First-principles data

Ti5VRh6 (Immm), (001)-oriented surface, 18.1 Å film | BEEF-vdW | electronic density of states near the Fermi level (within about 0.2 eV): 0.851 states/eV per atom
CaPtZn3, (110) surface slab, about 10 Å thick ({112} on the underlying tetragonal axes) | EV93 | electronic density of states near the Fermi level (within about 0.2 eV): 0.391 states/eV per atom
Fe5CoNi4, (110) surface slab, about 8 Å thick ({310} on the underlying tetragonal axes), with Pt for the outermost Fe | PBEsol | electronic density of states near the Fermi level (within about 0.2 eV): 0.939 states/eV per atom | spin polarisation near the Fermi level: -56.72 % | largest on-site spin moment: 2.892 Bohr magnetons
Ti3AgS6 (R-3), (11-20)-oriented surface, 5.8 Å film | LDA | electronic density of states near the Fermi level (within about 0.2 eV): 0.886 states/eV per atom
Sc2NiAl4Si2 (I4/mmm), (001)-oriented surface, 9.3 Å film | r2SCAN | electronic density of states near the Fermi level (within about 0.2 eV): 0.628 states/eV per atom
VB2, (10-11) surface slab, about 8 Å thick, with Ti for the outermost V | HSE06 | electronic density of states near the Fermi level (within about 0.2 eV): 0.172 states/eV per atom
Ca2RuGa3 (P63/mmc), (10-10) surface, 14.2 Å film | PBEsol | electronic density of states near the Fermi level (within about 0.2 eV): 0.589 states/eV per atom
Nb3TiC2Ge2 (P3m1), (11-20)-oriented surface, 4.7 Å film | HSE12s | electronic density of states near the Fermi level (within about 0.2 eV): 0.291 states/eV per atom
Sc3RhAl3Sn2 (P-62m), (10-10)-oriented surface, 12.0 Å film | r2SCAN | electronic density of states near the Fermi level (within about 0.2 eV): 0.449 states/eV per atom
MoNi2Zn, (110) surface slab, about 7 Å thick, with Cr for the outermost Mo | BEEF-vdW | electronic density of states near the Fermi level (within about 0.2 eV): 0.768 states/eV per atom | spin polarisation near the Fermi level: 20.73 % | largest on-site spin moment: 2.870 Bohr magnetons
TaWCr2 (Fm-3m) | rev-vdW-DF2 | electronic density of states near the Fermi level (within about 0.2 eV): 0.623 states/eV per atom | mean Fermi velocity ⟨vF⟩: 4.912 10⁵ m/s
LaTiSb2 (P4/nmm) | HSEsol | electronic density of states near the Fermi level (within about 0.2 eV): 0.524 states/eV per atom